First-principles data

When the initial uptake of tricarbonyl(1,3-cyclohexadiene)ruthenium with no inhibitor on pristine Cu(111) against a methylated amorphous SiO2 model of SiOCH bearing 2.8 Si-CH3 and 1.4 OH groups per nm² (precursor at 10 Pa) is calculated with transition-state theory on rev-vdW-DF2//r²SCAN+rVV10 (no better than guessing on published processes) (remark: this method missed its lab check on sticking probabilities; first steps on ideal surfaces, not a film's selectivity; one patch of a glass that a learned potential made; the limits are for a further step that takes 1 s or no time; the slab may have a lower form; this approach missed its lab check on selectivity), the lower bound on the uptake rate on Cu(111) relative to that on SiOCH at 150 °C, as log10 is 12.0, the lower bound on the uptake rate on Cu(111) relative to that on SiOCH at 250 °C, as log10 is 7.8, the lower bound on the uptake rate on Cu(111) relative to that on SiOCH at 350 °C, as log10 is 4.9, the upper limit of log10 of the uptake rate on Cu(111) over that on SiOCH at 150 °C is 17.6, the upper limit of log10 of the uptake rate on Cu(111) over that on SiOCH at 250 °C is 15.2 and the upper limit of log10 of the uptake rate on Cu(111) over that on SiOCH at 350 °C is 13.3.